DFT results

harmonic transition-state theory on RPBE//rev-vdW-DF2 predicts that the reaction Al(N(CH3)2)3* + ScCp2Cl* → Al(N(CH3)2)3Cl* + ScCp2* on Al/Sc-terminated Al3Sc(111) has a log10 of the forward rate constant in s⁻¹ (200 °C, per site at unit coverages) of -9.6, a log10 of the forward rate constant in s⁻¹ (300 °C, per site at unit coverages) of -6.0, a log10 of the forward rate constant in s⁻¹ (400 °C, per site at unit coverages) of -3.5 and a log10 of the backward rate constant in s⁻¹ (300 °C, per site at unit coverages) of 3.6. r2SCAN ΔSCF on HSE06 geometries predicts that an O atom (bonded to 2 Si at 1.62 to 1.66 Å with an angle of 121°; 3.3 Å from the defect's centre; 1.8 Å into the Si from the interface) at a Si dangling bond (backed by three Si, a model of the Pb1 centre) (charge +1; 1.4 Å into the Si from the interface) in a stack of Si4O5N2/Si(001) stack (remark: atoms' shifts narrowly missed their lab check; one small model of the interface; includes this model's interface dipole) has a core-level O 1s binding-energy shift (relative to the mean line inside the amorphous Si4O5N2 without the defect) of -0.98 eV. r2SCAN ΔSCF on r2SCAN+rVV10 geometries gives a C atom (in C5H7O2, which has no bond to the surface; bonded to O and 2 C; one of 2 alike) of reacted acetylacetone (enol) (split into C5H7O2 (with no bond to the surface) and H (on N)) on β-Si3N4 (0001) facet functionalized with NH2 at 6.0/nm² and NH at 6.0/nm² (coverage 0.67 per nm²) (remark: not checked against measurements; other products may be lower) a core-level C 1s binding-energy shift (relative to C bonded to O and 2 C in gaseous Hacac, 1.31, 1.38 and 1.49 Å from its heavy neighbours) of -2.40 eV, an initial-state part of the C 1s shift (relative to C bonded to O and 2 C in gaseous Hacac, 1.31, 1.38 and 1.49 Å from its heavy neighbours) of -1.41 eV and a final-state (screening) part of the C 1s shift (relative to C bonded to O and 2 C in gaseous Hacac, 1.31, 1.38 and 1.49 Å from its heavy neighbours) of -0.99 eV. DD-r2SCAN gives an O vacancy (V_O) in C-type Y2O3 (net spin 0 μB at charge +2 and 1 μB at charge +1) (remark: such values missed their lab check) an emission width at 0 K (electron capture at charge +2) of 0.51 eV. PBE0-D3(BJ)//ωB97X-D3(BJ) predicts that the gas-phase dissociative ionization e⁻ + ReO2 → ReO⁺ + O + 2 e⁻ (remark: not checked against measurements; a ground state's spin is unsure) has a thermochemical threshold energy at 0 K of 15.11 eV. rev-vdW-DF2//r2SCAN+rVV10 gives the ligand transfer F* + Al(C2H5)3 → C2H5* + AlF(C2H5)2, which hands C2H5 to a top Zn atom (originally bonded to 4 F and 1 O) on fluorinated wurtzite ZnO(10-10) with 11.9 F/nm² (1.34 nm² cell) (remark: not checked against measurements; its electronic state is in doubt; the surface is metastable, as it has a lower form) a reaction energy (from the separated reactants to the adsorbed products, before desorption) of -2.09 eV and a desorption energy of the gaseous product of 1.46 eV. r2SCAN+rVV10 gives an N atom (in C6H18N3Si; bonded to 2 C and Si, and to Ru of the surface) of reacted SiH(NMe2)3 (split into C6H18N3Si (on Ru) and H (on Ru)) on bare (110) face of RuAl (coverage 1.00 per nm²) (remark: other products may be lower) a shortest bond length N-C of 1.47 Å, a longest bond length N-C of 1.48 Å, a bond length N-Si of 1.86 Å, a bond length N-Ru (to the surface) of 2.25 Å and a height above the adsorbate-free surface's top heavy atom of 2.4 Å. scalar-relativistic Hartree-Fock predicts that a pair of neutral V and Nb atoms in vacuum (lowest electronic state found, head-on collision, by centre-of-mass energy) (remark: not checked against measurements) has a distance of closest approach (at 10 eV) of 1.537 Å, a distance of closest approach (at 30 eV) of 1.275 Å, a distance of closest approach (at 100 eV) of 1.016 Å, a distance of closest approach (at 300 eV) of 0.803 Å, a distance of closest approach (at 1000 eV) of 0.582 Å and a distance of closest approach (at 3000 eV) of 0.4008 Å. r²SCAN gives a Ga atom (bonded to 5 O; 3.79 Å from the defect) at interstitial H (charge -1; as H on metal; nearest metals Zn at 1.6 Å, In at 2.0 Å, Zn at 2.5 Å, Zn at 2.5 Å and Ga at 3.0 Å) in am-InGaZnO4 (remark: such values missed their lab check; a learned potential made the glass; usually not the lowest form at this charge) a quadrupole coupling C_Q of ⁷¹Ga of -28.2 MHz and a field-gradient asymmetry η of 0.24. HISS predicts that O-site N in amorphous In-Zn mixed oxide ([In]:[Zn] = 1:2) (at an O site originally bonded to Zn at 1.92 Å, Zn at 1.99 Å, Zn at 2.06 Å, In at 2.28 Å, Fermi level at the conduction band minimum, against ½N2 and ½O2) (remark: a learned potential made the glass; not checked against measurements, and a related check on crystals missed; one site in one model) has a formation energy (charge +1) of 4.86 eV and a formation energy (charge -1) of 3.87 eV. PBE0-D3(BJ)//ωB97X-D3(BJ) gives the gas-phase dissociative electron attachment e⁻ + ScH(vinyl)2 → Sc(vinyl)2⁻ (rearranged) + H (remark: not checked against measurements) a thermochemical threshold energy at 0 K of 2.53 eV. HSE06 on r2SCAN geometries gives an O atom (bonded to 3 Ga; 2.64 Å from the defect) at an O vacancy holding two H (charge 0; as two H on metals; the missing O was bonded to 1 In and 2 Ga; nearest metals Ga at 1.8 Å, In at 2.2 Å, Ga at 2.5 Å, Ga at 2.9 Å and Ga at 3.5 Å) in amorphous In-Ga mixed oxide with a molar In-to-Ga ratio of 3:1 (remark: such values missed their lab check; a learned potential made the glass) a quadrupole coupling C_Q of ¹⁷O of 6.35 MHz.